Formula & Symmetry & Theory & Result \\
\hline
Ti3Ir2CoInGaAl & Pm & DFT (PBEsol) & mean distance from Ga to its 12 nearest neighbours 2.748 Å; mean distance from In to its 12 nearest neighbours 2.864 Å \\
La3Ag2NiGaSn2 & Amm2 & DFT (r2SCAN) & mean distance from Ga to its 12 nearest neighbours 3.160 Å \\
V$_{4}$AlGa$_{5}$ & P1, no. 1 & DFT (r2SCAN) & mean distance from Ga to its 12 nearest neighbours 2.751 Å \\
Ag$_{8}$Ga$_{3}$ & C2/m, no. 12 & DFT (r2SCAN) & mean distance from Ga to its 12 nearest neighbours 2.882 Å \\